| formula | symmetry | case | theory | remark | ΔE_sub [eV] |
|---|---|---|---|---|---|
| Bi2AgIrLu2 | R3m | Co substitutional on Ir (Co_Ir), 1 in 4 | PBEsol | doubtful: it includes the strain energy of another functional's geometry | 0.7 |
| ZrGeO4 | P4/nbm | Bi substitutional on Ge (Bi_Ge), 1 in 4 | r²SCAN+D3(BJ)-ATM | - | 3.9 |
| cubic Laves phase Fe2Hf | - | Mo substitutional on Fe (Mo_Fe), 1 in 16 | rev-vdW-DF2 | doubtful: it includes the strain energy of another functional's geometry | 0.7 |
| GeSiCSn | R3m | N substitutional on C (N_C), 1 in 7 | PBE | - | -0.4 |
| Al2Ru2LaB | P4/mmm | Cu substitutional on Ru (Cu_Ru), 1 in 8 | PBEsol | doubtful: it includes the strain energy of another functional's geometry | 1.6 |
| SnSi4C5 | I-4m2 | N substituting for C (site 3 of 3), 1 in 25 | PBEsol | doubtful | -0.9 |
| potarite (HgPd) | - | Ga substitutional on Hg (Ga_Hg), 1 in 16 | PBEsol | - | -0.6 |
| TaCrMoC3 | P3m1 | N substituting for C (next to 3 Cr and 3 Mo), under +1% of biaxial strain in the (0001) plane, 1 in 12 | r²SCAN+rVV10 | doubtful: it includes the strain energy of another functional's geometry | -1.5 |
| δ-HfN | - | Sc substitutional on Hf (Sc_Hf), 1 in 16 | MACE-MPA-0 (machine-learned potential) | - | -0.7 |
| Sr3ZrTi2O9 | P-3 | Nb substituting for Ti, 1 in 6 | PBEsol | doubtful | 1.5 |
| ordered Ta0.8Nb0.2N | P-6m2 | Zr substitutional on Nb (Zr_Nb), 1 in 4 | r²SCAN+SOC | - | -0.2 |
| Sn5CdO6 | Pmm2 | N substitutional on O (N_O) (site 1 of 4), 1 in 12 | r²SCAN+rVV10 | doubtful: it includes the strain energy of another functional's geometry | 3.5 |
| Si6C5Ge | P1 | N substitutional on C (N_C) (site 3 of 5), 1 in 10 | PBE | - | 0.1 |
| NaYF4 | R-3m | Sc substituting for Y, 1 in 4 | r²SCAN | doubtful: it includes the strain energy of another functional's geometry | 0.9 |
| CuSc2S3Se | P-6m2 | Br substitutional on Se (Br_Se), 1 in 4 | PET-OMat-S (machine-learned potential) | doubtful: it includes the strain energy of another functional's geometry | 0.7 |
| Zn2MgO3 | R3 | In substitutional on Zn (In_Zn) (site 2 of 2), 1 in 8 | MACE-MPA-0+D3(BJ) (machine-learned potential) | - | 0.9 |
| SnSi5C6 | P3m1 | P substitutional on Si (P_Si) (site 5 of 5), 1 in 15 | PBEsol | doubtful: it includes the strain energy of another functional's geometry | 2.0 |
| CuSr2AsO6 | Fm-3m | In substitutional on As (In_As), 1 in 4 | SevenNet-0 (machine-learned potential) | - | 2.4 |
| ordered Zr0.5Ti0.5SeS | P3m1 | I substitutional on S (I_S) (site 3 of 4), 1 in 12 | SevenNet-0 (machine-learned potential) | doubtful: it includes the strain energy of another functional's geometry | 0.1 |
| Cd13K | Fm-3c | Mg substitutional on Cd (Mg_Cd) (12-fold site), 1 in 26 | PBE | doubtful: it includes the strain energy of another functional's geometry | -0.3 |
| Sc2In3GaN6 | P4mm | Y substituting for Sc (site 1 of 2), 1 in 8 | PBEsol | doubtful: it includes the strain energy of another functional's geometry | 0.4 |
| ordered Ge1.5Si1.5N4 | R3 | O substitutional on N (O_N) (next to 3 Si), 1 in 16 | MACE-MPA-0 (machine-learned potential) | - | -2.0 |
| InZn5 | R32 | Ga substitutional on Zn (Ga_Zn) (9-fold site), 1 in 20 | PBE | doubtful | 0.2 |
| Ta2NbC3 | P-3m1 | W substituting for Nb, 1 in 4 | r²SCAN+rVV10+SOC | doubtful: it includes the strain energy of another functional's geometry | 1.9 |